Calculated properties

With r2SCAN + T-matrix and Boltzmann transport, we obtain for Cd_C in 3C-SiC (charge +1, 3 unpaired electrons, no free-carrier scattering, 1e20 defects/cm³) (remark: this method missed its lab check on dopants that give free carriers; the defect's scattering is probably a little low; leaves out scattering by the defect's spin or reorientation; may not be converged in the phonon mesh) a relative lowering of the 300 K lattice thermal conductivity of 64 % and an added lattice thermal resistivity Δ(1/κL) at room temperature of 3.5 m K/kW.
Calculations on Al_Ga in beta-Ga₂O₃ (tetrahedral Ga site, neutral, 1e20 defects/cm³, averaged over directions) with r2SCAN + T-matrix and Boltzmann transport (remark: this method missed its lab check; probably a little high, from the phonon mesh) yield a relative lowering of the 300 K lattice thermal conductivity of 4.6 % and an added lattice thermal resistivity Δ(1/κL) at room temperature of 2.6 m K/kW.
With PBEsol (partly with r2SCAN force constants) + T-matrix and Boltzmann transport, we obtain for Au_Al in corundum (Al₂O₃) (charge -2, Au relaxed off the site, no free-carrier scattering, 1e20 defects/cm³, averaged over directions) (remark: the same calculation in r2SCAN missed its lab check on dopants that give free carriers; the defect's scattering is probably a little low) a relative lowering of the 300 K lattice thermal conductivity of 37 % and an added lattice thermal resistivity Δ(1/κL) at room temperature of 16 m K/kW.
With HSE06 (partly with r2SCAN force constants) + T-matrix and Boltzmann transport, we obtain for Na_Zn in GaInZnO₄ (space group R3m, no. 160) (ordered model, charge -1, no free-carrier scattering, 1e20 defects/cm³, averaged over directions) (remark: the same calculation in r2SCAN missed its lab check on dopants that give free carriers; the defect's scattering is probably a little low; the change in the bonds probably reaches beyond the atoms calculated; the real, disordered material conducts heat much less well; probably a little high, from the phonon mesh) a relative lowering of the 300 K lattice thermal conductivity of 7.9 % and an added lattice thermal resistivity Δ(1/κL) at room temperature of 3.4 m K/kW.
Calculations on Mo on B's site in BN (space group F-43m) (charge +1, 2 unpaired electrons, no free-carrier scattering, 1e20 defects/cm³) with HSE06 (partly with r2SCAN force constants) + T-matrix and Boltzmann transport (remark: the same calculation in r2SCAN missed its lab check on dopants that give free carriers; the defect's scattering is probably a little low; leaves out scattering by the defect's spin or reorientation; from a small supercell, whose images affect the defect strongly) yield a relative lowering of the 300 K lattice thermal conductivity of 63 % and an added lattice thermal resistivity Δ(1/κL) at room temperature of 1.9 m K/kW.
Calculations on a vacancy on Mg's site in MgO (space group Fm-3m) (charge -2, no free-carrier scattering, 1e20 defects/cm³) with PBEsol (partly with r2SCAN force constants) + T-matrix and Boltzmann transport (remark: the same calculation in r2SCAN missed its lab check on dopants that give free carriers; the defect's scattering is probably a little low; the change in the bonds probably reaches beyond the atoms calculated; a lower structure may have been missed; this charge state may not be the stable one) yield a relative lowering of the 300 K lattice thermal conductivity of 23 % and an added lattice thermal resistivity Δ(1/κL) at room temperature of 5.5 m K/kW.
Calculations on Sn_As in cubic GaAs (charge -1, no free-carrier scattering, 1e20 defects/cm³) with r2SCAN + T-matrix and Boltzmann transport (remark: this method missed its lab check on dopants that give free carriers; the defect's scattering is probably a little low) yield a relative lowering of the 300 K lattice thermal conductivity of 26 % and an added lattice thermal resistivity Δ(1/κL) at room temperature of 8.4 m K/kW.
With HSE06 (partly with r2SCAN force constants) + T-matrix and Boltzmann transport, we obtain for P_N in hexagonal GaN (neutral, 1e20 defects/cm³, averaged over directions) (remark: the same calculation in r2SCAN missed its lab check) a relative lowering of the 300 K lattice thermal conductivity of 31 % and an added lattice thermal resistivity Δ(1/κL) at room temperature of 1.9 m K/kW.
Calculations on O_Ge in diamond-cubic Ge (space group Fd-3m, no. 227) (neutral, O relaxed off the site, 1e20 defects/cm³) with HSE06 (partly with r2SCAN force constants) + T-matrix and Boltzmann transport (remark: the same calculation in r2SCAN missed its lab check; from a small supercell, whose images affect the defect strongly; rough, as an atom is too loosely held to be harmonic; rough, as it relaxed to another structure than r2SCAN's; that move may be an artifact of one k-point; rough, as its distortion may be an artifact of one k-point) yield a relative lowering of the 300 K lattice thermal conductivity of 69 % and an added lattice thermal resistivity Δ(1/κL) at room temperature of 34 m K/kW.
With r2SCAN + T-matrix and Boltzmann transport, we obtain for interstitial Co in C (space group Fd-3m) (charge -1, no free-carrier scattering, 1e20 defects/cm³) (remark: this method missed its lab check on dopants that give free carriers) a relative lowering of the 300 K lattice thermal conductivity of 83 % and an added lattice thermal resistivity Δ(1/κL) at room temperature of 2.1 m K/kW.
Calculations on Sb on Al's site in zinc-blende AlAs (space group F-43m) (charge +2, no free-carrier scattering, 1e20 defects/cm³) with HSE06 (partly with r2SCAN force constants) + T-matrix and Boltzmann transport (remark: the same calculation in r2SCAN missed its lab check on dopants that give free carriers; the defect's scattering is probably a little low; from a small supercell, whose images affect the defect strongly) yield a relative lowering of the 300 K lattice thermal conductivity of 64 % and an added lattice thermal resistivity Δ(1/κL) at room temperature of 18 m K/kW.
With HSE06 (partly with r2SCAN force constants) + T-matrix and Boltzmann transport, we obtain for Sb on Si's site in diamond cubic Si (space group Fd-3m) (charge +1, no free-carrier scattering, 1e20 defects/cm³) (remark: the same calculation in r2SCAN missed its lab check on dopants that give free carriers) a relative lowering of the 300 K lattice thermal conductivity of 55 % and an added lattice thermal resistivity Δ(1/κL) at room temperature of 7.0 m K/kW.
With r2SCAN + T-matrix and Boltzmann transport, we obtain for Sn_Al in 2H-AlN (charge -1, no free-carrier scattering, 1e20 defects/cm³, averaged over directions) (remark: this method missed its lab check on dopants that give free carriers; the defect's scattering is probably a little low) a relative lowering of the 300 K lattice thermal conductivity of 72 % and an added lattice thermal resistivity Δ(1/κL) at room temperature of 7.6 m K/kW.
Calculations on Si_Be in wurtzite BeO (space group P6₃mc, no. 186) (charge +2, no free-carrier scattering, 1e20 defects/cm³, averaged over directions) with PBEsol (partly with r2SCAN force constants) + T-matrix and Boltzmann transport (remark: the same calculation in r2SCAN missed its lab check on dopants that give free carriers; the defect's scattering is probably a little low; the force constants are rough) yield a relative lowering of the 300 K lattice thermal conductivity of 45 % and an added lattice thermal resistivity Δ(1/κL) at room temperature of 2.2 m K/kW.
Calculations on vanadium at the Zn position in wurtzite ZnO (space group P6₃mc, no. 186) (charge +3, no free-carrier scattering, 1e20 defects/cm³, averaged over directions) with r2SCAN + T-matrix and Boltzmann transport (remark: this method missed its lab check on dopants that give free carriers; the defect's scattering is probably a little low) yield a relative lowering of the 300 K lattice thermal conductivity of 46 % and an added lattice thermal resistivity Δ(1/κL) at room temperature of 18 m K/kW.
With r2SCAN + T-matrix and Boltzmann transport, we obtain for Pt_In in zinc-blende InP (space group F-43m, no. 216) (charge -1, no free-carrier scattering, 1e20 defects/cm³) (remark: this method missed its lab check on dopants that give free carriers; the defect's scattering is probably a little low; rough, as its electronic state depends on the k-points) a relative lowering of the 300 K lattice thermal conductivity of 70 % and an added lattice thermal resistivity Δ(1/κL) at room temperature of 36 m K/kW.
With PBEsol (partly with r2SCAN force constants) + T-matrix and Boltzmann transport, we obtain for Li on Si's site in β-Si3N4 (space group P63/m) (charge -3, no free-carrier scattering, 1e20 defects/cm³, averaged over directions) (remark: the same calculation in r2SCAN missed its lab check on dopants that give free carriers; the defect's scattering is probably a little low; this method makes the pure crystal's conductivity far too high; a defect's relative effect may be much too large) a relative lowering of the 300 K lattice thermal conductivity of 49 %.